LaAgZnAs2 in P3m1 | hybrid DFT (HSE06) | computed E<sub>gap</sub> 0.76 eV
BaIn2Te2Se2 in F222 | r2SCAN+rVV10 | static dielectric constant for point-charge screening 11.5
Hf<sub>3</sub>O<sub>15</sub>Pb<sub>5</sub>Ti<sub>2</sub> in Cm | DFT (r2SCAN) | heat of formation -2.66 eV atom⁻¹
(10-12) Ca<sub>2</sub>O<sub>3</sub>Sr surface in P-3m1 | DFT (r2SCAN) | ionisation energy 4.01 eV
(100) As<sub>3</sub>LaZn<sub>3</sub> surface in Pnma | DFT (r2SCAN) (remark: on (100), next to As and Zn) | kinetic barrier to dissociation of surface-bound H<sub>2</sub> with the r2SCAN meta-GGA 1.00 eV | r2SCAN activation energy for H<sub>2</sub> dissociation from the gas phase 0.901 eV | final-state energy for H<sub>2</sub> dissociation onto adjacent sites (r2SCAN) 0.49 eV | E<sub>TS</sub> for H<sub>2</sub> dissociation in r2SCAN 0.90 eV
(11-20) AsBiGeZn surface in R3m | r2SCAN+rVV10 (remark: perhaps lowered by a distortion) | γ<sub>surf</sub> 0.33 J/m²
(10-10) C<sub>2</sub>Hf<sub>3</sub>In MAX phase surface | DFT (r2SCAN) | γ<sub>surf</sub> 2.04 J/m²
ScGeTe3 in P21/m | r2SCANh | computed E<sub>gap</sub> 0.00 eV
Tl3DySe3 in P21/m | the study of doping limits (r2SCAN, against HSE06's band edges) | n-type doping limit below the conduction band minimum -0.02 eV
F<sub>8</sub>K<sub>2</sub>Mn<sub>3</sub> in C2/m | r2SCAN+U | G-modulus 14 GPa | E-modulus 37 GPa
MgTe<sub>3</sub>Zn<sub>2</sub> in Cc | r2SCAN+rVV10 | ρ<sub>calc</sub> 4.99 g/cm^3 | decomposition energy (negative if stable) 14 meV/atom | atomization energy per atom 2.78 eV atom⁻¹
AsInSe in Pbam | hybrid DFT (HSE06) | computed minimum vertical gap between the valence and conduction bands 1.38 eV